DFT results

r2SCAN0 gives CdAuLaSb2 (P3m1) a calculated E_gap of 1.17 eV.
N12 predicts that MgGe2O5 (Cmcm) has a V/N of 10.4 Å3/atom.
GLLB-SC gives Zn3Mg3S2Te3Se (Cm) a calculated E_gap of 2.71 eV.
r2SCAN+SOC predicts that PdPtSi4 (P4/mmm) (10 GPa) has a V/N of 15.0 Å3/atom.